Computed values

Q: What does DFT-r2SCAN give for Zn<sub>2</sub>CuCa<sub>2</sub>P<sub>3</sub> (P6<sub>3</sub>/mmc)?
A: The mean electron mass is 0.54 m_e.

Task: estimate the r²SCAN, without spin-orbit coupling result for Mg2NiH4 (P-421c).
Answer: mean electron mass 0.69 m_e

Task: estimate the r²SCAN+rVV10 result for CdHgO<sub>2</sub> (R-3m).
Answer: mean electron mass 0.34 m_e

Q: What does DFT-r2SCAN give for MgBa<sub>2</sub>H<sub>6</sub> (P-3m1)?
A: The mean electron mass is 0.42 m_e.

Q: What does r²SCAN+rVV10 give for GePS (C2)?
A: The mean electron mass is 0.90 m_e.

Q: What does DFT-r2SCAN give for InMg<sub>2</sub>SbO<sub>6</sub> (R3)?
A: The mean electron mass is 0.34 m_e.

Q: What does r²SCAN+rVV10 give for In2ONCl (R-3m)?
A: The mean electron mass is 0.25 m_e.

Task: estimate the r²SCAN+rVV10 result for HfS3 (P21/m).
Answer: mean electron mass 0.66 m_e

Task: estimate the r²SCAN+rVV10 result for NaSbSe<sub>2</sub> (C2/c).
Answer: mean electron mass 0.27 m_e

Q: What does r²SCAN+rVV10 give for Cr<sub>3</sub>Rb<sub>2</sub>Se<sub>4</sub> (Cm)?
A: The mean electron mass is 1.00 m_e.

Q: What does DFT-r2SCAN give for rock-salt yttrium nitride (Fm-3m)?
A: The mean electron mass is 0.22 m_e.

Task: estimate the DFT-r2SCAN result for GaSr<sub>3</sub>N<sub>3</sub> (P6<sub>3</sub>/m).
Answer: mean electron mass 0.24 m_e